F substituting for O in a TiN(001)/monoclinic HfO2(010)/TiN(001) stack carrying 3.7 extra O atoms per nm², 4.7 angstrom from the electrode's outer atomic plane at interface no. 1, inside monoclinic HfO2, bonding partners 3 Hf, 9.4×10¹³ per square centimetre by LAK (remark: one site in one model; includes a wider rearrangement of the stack; not checked against measurements) => E_form (E_F = electrode Fermi level, μ referenced to molecular F2 and O2) -0.31 eV
cobalt monosilicide in P213, V_Co–N complex, N with 3 Si and 1 Co neighbors by r2SCAN (remark: not checked against measurements) => binding energy E_b between the vacancy and the N interstitial (zero-point vibrations omitted, positive if binding is favourable) 0.74 eV, ZPE-corrected binding energy of interstitial nitrogen to the vacancy (positive for attraction) 0.76 eV
fluorinated bixbyite Y2O3(111), with 9.3 F per nm², recoil ejection of O from the surface, outward normal impulse on the oxygen atom, bound to the surface via 3 yttrium neighbors and recessed 0.35 Å from the highest atom, 1.94 nm² simulation cell at 0 K by r2SCAN (remark: not checked against measurements) => unrelaxed removal energy of neutral O (all atoms fixed) 9.91 eV
In-Ga-Zn oxide (amorphous, 1:3:6 metal atomic ratio), In atom (bonded to 5 O at 2.10 to 2.29 Å), melt-quench model no. 7, without defects by LAK on r²SCAN geometries (remark: such values missed their lab check, which had only other elements; a learned potential made the glass) => ¹¹⁵In C_Q 154 MHz
In-Ga-Zn oxide (amorphous, 3:2:1 metal atomic ratio), Ga atom (bonded to 5 O; 3.24 Å from the defect) at interstitial H (charge +1; as a hydroxyl; nearest metals Ga at 2.4 Å, Ga at 2.6 Å, Ga at 2.6 Å, In at 2.6 Å and In at 2.9 Å) by r2SCAN (remark: not checked against measurements; a learned potential made the glass; without the cell's charged background, about 0.2 eV higher per unit of positive charge; with the core hole its sign may differ) => initial-state ΔBE(Ga 1s) vs. the Ga mean in the defect-free film 0.17 eV, Ga 1s binding energy shift in the initial-state approximation, relative to the same atom without the defect 0.15 eV
the reaction Cu(iPr-amd)* → Cu* + iPr-amd* on Al/Cu-terminated θ-CuAl2(101), iPr-amd: N,N'-diisopropylacetamidinate by RPBE//rev-vdW-DF2 (remark: the saddle has no imaginary mode on a rigid slab) => forward activation barrier from the adsorbed reactant 0.43 eV, transition-state energy relative to the gas-phase reactant -2.23 eV
bare (110) face of NiAl, C atom (in a molecule with no bond to the surface; bonded to H, 2 C and Ru; one of 8 alike) of intact adsorbed Ru(EtCp)2, θ = 1.08 nm⁻² by r²SCAN ΔSCF on r²SCAN+rVV10 geometries (remark: not checked against measurements) => initial-state part of the C 1s shift (relative to C bonded to H, 2 C and Ru in gaseous Ru(EtCp)2, a mean over 8 such atoms, after adding the adsorbate-free surface's work function) 0.56 eV
wurtzite gallium nitride, pair made of substitutional tin on the gallium site and substitutional manganese on the gallium site (Sn(Ga)–Mn(Ga)), charge +1, spin 2, about C1 symmetry, nucleus: Ga with 4 N at 1.94 to 1.95 Å, 3.18 Å from the atom with the most spin by DD-PBE0 on HSE06 geometries => spin-up minus spin-down electron count in the atom's Voronoi cell 0.011 electrons
Mg/Ru(0001) (single adatom, B step, triangular microfacet) by transition-state theory on PBEsol (remark: the same calculation in r2SCAN+rVV10 missed its lab check on barriers; only a scale, as the barrier is under 3 kT) => terrace hopping rate per path at 25 °C 1.5e+11 s⁻¹, terrace hopping rate per path at 100 °C 2.6e+11 s⁻¹, terrace hopping rate per path at 250 °C 4.9e+11 s⁻¹, terrace hopping rate per path at 400 °C 6.9e+11 s⁻¹
hydroxylated (0001) surface of α-Al2O3 with OH coverages of 5.1 nm⁻² (terminal) and 5.1 nm⁻² (bridging), C atom (bonded to 3 H and O) of intact adsorbed MeOH, θ = 0.73 nm⁻² by PBEsol ΔSCF on r²SCAN+rVV10 geometries (remark: not checked against measurements; a bond of the surface opens) => C 1s BE shift referenced to C with 3 H and one O as bonded neighbours in methanol vapour 0.36 eV
hexagonal lanthanum oxide, native oxygen interstitial (O(i)), spin magnetic moments of 1 and 0 μB in charge states -1 and -2, respectively by r2SCAN (remark: one charge is never the lowest (negative U)) => generalised configuration coordinate offset ΔQ between the -1 and -2 charge states 3.70 amu^½ Å, max. atomic displacement, -1/-2 0.19 angstrom
pseudomorphic Si0.5Ge0.5/Si(001), Ge atom (bonded to 3 Si at 2.37 to 2.40 Å and 1 Ge at 2.44 Å; 3.9 Å from the defect's centre; 4.9 Å into the Si0.5Ge0.5 from the interface) at a Ge vacancy (charge 0; 2.1 Å into the Si0.5Ge0.5 from the interface) in a stack by r²SCAN ΔSCF on HSE06 geometries (remark: atoms' shifts narrowly missed their lab check; one small model of the interface) => Ge 2p binding energy minus its average over interior sites of the Si0.5Ge0.5 without the defect -0.13 eV
the reactant complex of the gas-phase reaction MoO2Br2 + Si(OH)3(Si(OH)3) → MoO2(Si(OH)3)Br + SiBr(OH)3, singlet; second reactant: a molecular model of an oxygen vacancy, which is an Si-Si bond; surface modeled: silica by PW6B95-D3(BJ)//ωB97X-D3(BJ) (remark: not checked against measurements) => enthalpy relative to the separated reactants at 298 K -74.5 kJ mol⁻¹
layered hexagonal phase of GaN containing magnesium at 16.7% and zirconium at 16.7% of the cation sites, constrained to stay flat, epitaxially strained to the (0001) plane of the wurtzite phase at -2% biaxial strain, single Ga32Mg8Zr8N48 SQS by HSE06 on r²SCAN+rVV10 geometries (remark: not checked against measurements) => film energy relative to the wurtzite-type film 444.6 meV per formula unit
bare Cu(100), N atom (in C2H6N; bonded to 2 C, and to 2 Cu of the surface) of the adsorbed product of the step Ti(NMe2)4 → Ti(NMe2)3* + NMe2*, coverage 0.99 per nm² by r²SCAN+rVV10 (remark: the product may have lower forms) => N-C bond distance 1.46 angstrom, distance from adsorbate N to the bonded surface Cu atom 2.00 angstrom, height above the topmost non-hydrogen atom of the adsorbate-free surface 1.7 angstrom
germanium in place of an nickel atom in amorphous Ni55W45, site-averaged by r2SCAN (remark: not checked against measurements; a learned potential made the glass) => formation energy of the substitutional atom, bulk Ge and Ni references -0.32 eV